Computed values

As DB (AsGaIn back-bonded) near Al2O3/In0.5Ga0.5As(001) with As termination, 1.3 Å into the In0.5Ga0.5As from interface 1, the upper As-terminated (001) face of In0.5Ga0.5As against Al2O3, total charge 0, reaction: among the atoms of As-H + HCl, a step that breaks As-H and As-H and forms H-H by RPBE (remark: one path at one site in one model; not checked against measurements) => energy of the final state relative to the initial state 0.58 eV